HSE06 at r2SCAN's lattice run on corundum (Al2O3), F at the O position (F_O), q = -1, point group C1 finished: minimum F-Al bond distance at the defect site = 1.736 Å